DFT results

Calculations on interstitial N in the Cu(111) subsurface (the most weakly bound atom of an adsorbed layer of 9.9 N atoms/nm² (5 per cell), with the others left on the surface, most stable site 2.15 to 4.3 Å deep) with rev-vdW-DF2 (remark: the layer reconstructs the surface, and other reconstructions may be lower; metastable, as a structure with two adatoms bonded lies lower) yield a lowest of the three vibrational frequencies of N (host atoms fixed) of 498 1/cm, a wavenumber ν̃ of the second highest of three localised nitrogen vibrations in a static lattice of 503 1/cm and a wavenumber ν̃ of the highest of three localised nitrogen vibrations in a static lattice of 520 1/cm.
Calculations on interstitially dissolved N in the subsurface region of RhAl(110) terminated by Al and Rh (the most weakly bound atom of an adsorbed layer of 5.3 N atoms/nm² (4 per cell), with the others left on the surface, most stable site up to 2.15 Å deep) with rev-vdW-DF2 yield a lowest of the three vibrational frequencies of N (host atoms fixed) of 384 1/cm, a wavenumber ν̃ of the second highest of three localised nitrogen vibrations in a static lattice of 436 1/cm and a wavenumber ν̃ of the highest of three localised nitrogen vibrations in a static lattice of 604 1/cm.
With r²SCAN, we obtain for an extra N atom in amorphous Ta75Si25 (in one cell, at the most stable site, with nearby atoms Ta 2.09, Ta 2.11, Ta 2.17, Ta 2.18, Ta 2.26, Ta 2.26 Å away) (remark: a learned potential made the glass) a lowest of the three N vibrational frequencies with host atoms fixed of 456 1/cm, a frozen-host N vibrational frequency ν<sub>2</sub> (second of three in ascending order) of 561 1/cm and a wavenumber of the highest of three localised nitrogen modes in a rigid host of 653 1/cm.